compound, case, method, remark, result
amorphous In-Zn oxide (In:Zn = 5:1), "O atom (bonded to 4 In at 2.09 to 2.28 Å) (the lower in coupling of 2 such), defect-free, quenched sample 5", DFT-r2SCAN, such values missed their lab check; a learned potential made the glass, quadrupole coupling C_Q of ¹⁷O 1.42 MHz; field-gradient asymmetry η 0.75
amorphous oxide of In and Ga in the atomic ratio 1:5, "O atom (bonded to 3 Ga; to 4 Ga without the defect; 3.33 Å from the defect) at interstitial H (charge +1; as a hydroxyl; nearest metals Ga at 2.5 Å, Ga at 2.6 Å, In at 2.7 Å, Ga at 3.2 Å and Ga at 3.4 Å)", LAK on r2SCAN geometries, such values missed their lab check; a learned potential made the glass; includes a lasting rearrangement of the glass, quadrupole coupling C_Q of ¹⁷O 3.26 MHz
amorphous oxide of In and Ga in the atomic ratio 2:1, "O atom (bonded to 3 In and 1 Ga at 2.12 to 2.34 Å), defect-free, quenched sample 3", HSE06 on r2SCAN geometries, such values missed their lab check; a learned potential made the glass, quadrupole coupling C_Q of ¹⁷O -1.36 MHz
amorphous oxide of Ga and Zn in the atomic ratio 1:1, "O atom (bonded to 2 Ga and 1 Zn; 3.55 Å from the defect) at an O vacancy (charge +2; the missing O was bonded to 1 Ga and 3 Zn; nearest metals Ga at 2.1 Å, Zn at 2.7 Å, Zn at 2.8 Å, Zn at 2.9 Å and Ga at 3.2 Å)", DFT-r2SCAN, such values missed their lab check; a learned potential made the glass; includes a lasting rearrangement of the glass, quadrupole coupling C_Q of ¹⁷O 5.72 MHz; field-gradient asymmetry η 0.64
amorphous oxide of In and Zn in the atomic ratio 2:1, "O atom (bonded to 2 In and 1 Zn; 3.56 Å from the defect) at interstitial H (charge +1; as a hydroxyl; nearest metals In at 2.5 Å, In at 2.6 Å, Zn at 2.7 Å, In at 2.8 Å and Zn at 2.9 Å)", LAK on r2SCAN geometries, such values missed their lab check; a learned potential made the glass, quadrupole coupling C_Q of ¹⁷O 3.35 MHz
a-In–Ga–Zn–O with cation ratio In:Ga:Zn = 1:4:1, "O atom (bonded to 1 In and 2 Ga; to 1 In, 2 Ga and 1 Zn without the defect; 3.91 Å from the defect) at an O vacancy (charge 0; the missing O was bonded to 2 Ga and 1 Zn; nearest metals Ga at 1.6 Å, Zn at 1.7 Å, Ga at 2.2 Å, Ga at 2.6 Å and In at 3.3 Å)", DFT-r2SCAN, such values missed their lab check; a learned potential made the glass, quadrupole coupling C_Q of ¹⁷O 4.87 MHz; field-gradient asymmetry η 0.49
InGaZnO4 (amorphous), "O atom (bonded to 2 In, 1 Ga and 1 Zn; to 3 In and 1 Zn without the defect; 3.80 Å from the defect) at an O vacancy with one H 3.5 Å away (charge -1; as H on metal; the missing O was bonded to 3 In and 1 Zn; the metals nearest to the vacant site are Zn at 1.5 Å, Zn at 1.7 Å, Zn at 1.8 Å, Zn at 2.4 Å and Zn at 3.2 Å)", DFT-r2SCAN, "such values missed their lab check; a learned potential made the glass; metals trap two of the electrons, and in HSE06 such forms are almost never as stable as charge +1; includes a lasting rearrangement of the glass", quadrupole coupling C_Q of ¹⁷O 2.40 MHz; field-gradient asymmetry η 0.30
amorphous oxide of Ga and Zn in the atomic ratio 2:1, "O atom (bonded to 3 Ga and 1 Zn at 1.88 to 2.18 Å), defect-free, quenched sample 5", DFT-r2SCAN, such values missed their lab check; a learned potential made the glass, quadrupole coupling C_Q of ¹⁷O -2.69 MHz; field-gradient asymmetry η 0.50
amorphous In-Ga-Zn oxide (In:Ga:Zn = 2:1:3), "O atom (bonded to 1 In, 1 Ga and 1 Zn; 2.69 Å from the defect) at an O vacancy with one H 2.2 Å away (charge -1; as H on metal; the missing O was bonded to 1 Ga and 2 Zn; the metals nearest to the vacant site are In at 1.6 Å, In at 1.8 Å, Ga at 2.5 Å, Zn at 2.6 Å and Zn at 3.2 Å)", LAK on r2SCAN geometries, "such values missed their lab check; a learned potential made the glass; the structure isn't a minimum in HSE06; metals trap two of the electrons, and in HSE06 such forms are almost never as stable as charge +1; includes a lasting rearrangement of the glass", quadrupole coupling C_Q of ¹⁷O 3.39 MHz
amorphous Ga-Zn oxide (Ga:Zn = 5:1), "O atom (bonded to 3 Ga; 2.60 Å from the defect) at an O vacancy holding one H (charge +1; as H on metal; the missing O was bonded to 3 Ga; nearest metals Ga at 1.6 Å, Ga at 2.0 Å, Ga at 3.0 Å, Ga at 3.1 Å and Zn at 3.3 Å)", HSE06 on r2SCAN geometries, such values missed their lab check; a learned potential made the glass; includes a lasting rearrangement of the glass, quadrupole coupling C_Q of ¹⁷O 4.40 MHz
a-In–Ga–Zn–O with cation ratio In:Ga:Zn = 2:3:1, "O atom (bonded to 2 In, 1 Ga and 1 Zn; 3.51 Å from the defect) at interstitial H (charge +1; as a hydroxyl; nearest metals Ga at 2.4 Å, Ga at 2.5 Å, Ga at 2.6 Å, In at 2.8 Å and Zn at 2.8 Å)", DFT-r2SCAN, such values missed their lab check; a learned potential made the glass, quadrupole coupling C_Q of ¹⁷O 5.55 MHz; field-gradient asymmetry η 0.29
a-In–Ga–Zn–O with cation ratio In:Ga:Zn = 2:1:1, "O atom (bonded to 2 In and 2 Zn; 3.28 Å from the defect) at interstitial H (charge -1; as H on metal; nearest metals In at 1.8 Å, In at 2.7 Å, Zn at 2.8 Å, Zn at 2.9 Å and Zn at 3.5 Å)", LAK on r2SCAN geometries, such values missed their lab check; a learned potential made the glass; usually not the lowest form at this charge, quadrupole coupling C_Q of ¹⁷O 4.00 MHz
amorphous oxide of In and Zn in the atomic ratio 1:2, "O atom (bonded to 2 In and 2 Zn; 3.50 Å from the defect) at an O vacancy (charge 0; the missing O was bonded to 3 In and 2 Zn; nearest metals Zn at 1.6 Å, In at 1.9 Å, In at 2.4 Å, Zn at 2.4 Å and In at 2.7 Å)", HSE06 on r2SCAN geometries, such values missed their lab check; a learned potential made the glass; includes a lasting rearrangement of the glass, quadrupole coupling C_Q of ¹⁷O -1.17 MHz
a-In–Ga–Zn–O with cation ratio In:Ga:Zn = 1:3:6, "O atom (bonded to 1 In, 1 Ga and 2 Zn; 2.71 Å from the defect) at interstitial H (charge -1; as H on metal; nearest metals Ga at 1.6 Å, Ga at 2.0 Å, Ga at 2.9 Å, In at 3.0 Å and Zn at 3.3 Å)", HSE06 on r2SCAN geometries, such values missed their lab check; a learned potential made the glass; usually not the lowest form at this charge, quadrupole coupling C_Q of ¹⁷O 2.88 MHz
a-In–Ga–Zn–O with cation ratio In:Ga:Zn = 1:3:2, "O atom (bonded to 1 In and 2 Zn; 2.63 Å from the defect) at an O vacancy (charge +2; the missing O was bonded to 1 In and 2 Ga; nearest metals Ga at 2.4 Å, In at 2.5 Å, Ga at 2.5 Å, Zn at 2.9 Å and Zn at 3.3 Å)", DFT-r2SCAN, such values missed their lab check; a learned potential made the glass, quadrupole coupling C_Q of ¹⁷O 4.66 MHz; field-gradient asymmetry η 0.15
a-In–Ga–Zn–O with cation ratio In:Ga:Zn = 4:2:3, "O atom (bonded to 1 In, 1 Ga and 1 Zn; 2.89 Å from the defect) at an O vacancy with one H 2.2 Å away (charge -1; as H on metal; the missing O was bonded to 1 In, 1 Ga and 2 Zn; the metals nearest to the vacant site are Zn at 1.4 Å, Ga at 1.5 Å, Zn at 2.0 Å, In at 2.4 Å and Zn at 3.4 Å)", HSE06 on r2SCAN geometries, "such values missed their lab check; a learned potential made the glass; it may ionize in a larger cell; metals trap two of the electrons, and in HSE06 such forms are almost never as stable as charge +1", quadrupole coupling C_Q of ¹⁷O 5.98 MHz
amorphous oxide of In and Zn in the atomic ratio 1:1, "O atom (bonded to 3 In and 1 Zn; 2.82 Å from the defect) at an O vacancy holding two H (charge 0; as two H on metals; the missing O was bonded to 3 In; nearest metals In at 1.9 Å, In at 2.3 Å, In at 2.4 Å, Zn at 3.2 Å and Zn at 3.3 Å)", LAK on r2SCAN geometries, such values missed their lab check; a learned potential made the glass; includes a lasting rearrangement of the glass, quadrupole coupling C_Q of ¹⁷O 2.76 MHz
amorphous oxide of In and Zn in the atomic ratio 1:3, "O atom (bonded to 2 In and 3 Zn; to 2 In and 2 Zn without the defect; 2.76 Å from the defect) at an O vacancy holding one H (charge -1; as H on metal; the missing O was bonded to 1 In and 3 Zn; nearest metals Zn at 1.3 Å, In at 2.0 Å, Zn at 2.1 Å, Zn at 2.3 Å and Zn at 3.1 Å)", HSE06 on r2SCAN geometries, "such values missed their lab check; a learned potential made the glass; it may ionize in a larger cell; metals trap two of the electrons, and in HSE06 such forms are almost never as stable as charge +1", quadrupole coupling C_Q of ¹⁷O -2.02 MHz
a-In–Ga–Zn–O with cation ratio In:Ga:Zn = 3:1:1, "O atom (bonded to 4 In; 3.88 Å from the defect) at an O vacancy (charge +2; the missing O was bonded to 1 In, 1 Ga and 1 Zn; nearest metals In at 2.1 Å, Ga at 2.1 Å, Zn at 2.4 Å, In at 3.2 Å and Ga at 3.3 Å)", HSE06 on r2SCAN geometries, "such values missed their lab check; a learned potential made the glass; the sign means little, as η is near 1", quadrupole coupling C_Q of ¹⁷O 3.65 MHz
amorphous oxide of Ga and Zn in the atomic ratio 1:2, "O atom (bonded to 2 Ga; to 2 Ga and 1 Zn without the defect; 1.49 Å from the defect) at interstitial H (charge +1; as a hydroxyl; nearest metals Ga at 2.3 Å, Zn at 2.4 Å, Ga at 2.4 Å, Ga at 2.6 Å and Zn at 2.7 Å)", LAK on r2SCAN geometries, such values missed their lab check; a learned potential made the glass, quadrupole coupling C_Q of ¹⁷O -3.37 MHz
a-In–Ga–Zn–O with cation ratio In:Ga:Zn = 3:2:1, "O atom (bonded to 4 In; 2.98 Å from the defect) at an O vacancy (charge 0; the missing O was bonded to 3 In; nearest metals In at 1.9 Å, In at 1.9 Å, In at 2.5 Å, In at 3.0 Å and Ga at 3.4 Å)", HSE06 on r2SCAN geometries, such values missed their lab check; a learned potential made the glass, quadrupole coupling C_Q of ¹⁷O -3.32 MHz
amorphous oxide of In and Zn in the atomic ratio 1:5, "O atom (bonded to 4 Zn; 2.93 Å from the defect) at an O vacancy (charge 0; the missing O was bonded to 4 Zn; nearest metals Zn at 1.6 Å, Zn at 1.7 Å, Zn at 1.8 Å, Zn at 2.5 Å and In at 3.0 Å)", DFT-r2SCAN, such values missed their lab check; a learned potential made the glass; it may ionize in a larger cell, quadrupole coupling C_Q of ¹⁷O 1.21 MHz; field-gradient asymmetry η 0.47
amorphous oxide of Ga and Zn in the atomic ratio 1:5, "O atom (bonded to 4 Zn at 1.95 to 2.02 Å) (the higher in coupling of 2 such), defect-free, quenched sample 3", HSE06 on r2SCAN geometries, such values missed their lab check; a learned potential made the glass, quadrupole coupling C_Q of ¹⁷O 2.18 MHz
Ga2O3 (amorphous), "O atom (bonded to 3 Ga at 1.81 to 1.89 Å), defect-free, quenched sample 6", HSE06 on r2SCAN geometries, such values missed their lab check; a learned potential made the glass, quadrupole coupling C_Q of ¹⁷O 5.93 MHz